[PBEsol+DMFT] FePt3 (P4/mmm), Al substituting for Pt (site 2 of 2), 1 in 24: highest long-lived on-site d-electron moment in the paramagnetic (PM) phase = 2.907 Bohr magnetons, instantaneous d-shell moment (maximum over sites) = 3.046 Bohr magnetons
[PBEsol+DMFT] Ti2TaMn3 (P4/mmm), (110) surface, 6.3 Å film: highest long-lived on-site d-electron moment in the paramagnetic (PM) phase = 2.089 Bohr magnetons, instantaneous d-shell moment (maximum over sites) = 2.754 Bohr magnetons, quasi-particle mass in units of the bare band mass = 2.323
[PBEsol+DMFT] BaMn2Bi2 intermetallic (I4/mmm, tetragonal), (101) slab, slab thickness = 8.6 Å (remark: not the ground state): highest long-lived on-site d-electron moment in the paramagnetic (PM) phase = 3.785 Bohr magnetons, instantaneous d-shell moment (maximum over sites) = 3.874 Bohr magnetons
[PBEsol+DMFT] T′-phase La2CuO4, carbon on the oxygen site (C_O) (6-fold site), site fraction 1/20: highest long-lived on-site d-electron moment in the paramagnetic (PM) phase = 0.029 Bohr magnetons, instantaneous d-shell moment (maximum over sites) = 0.556 Bohr magnetons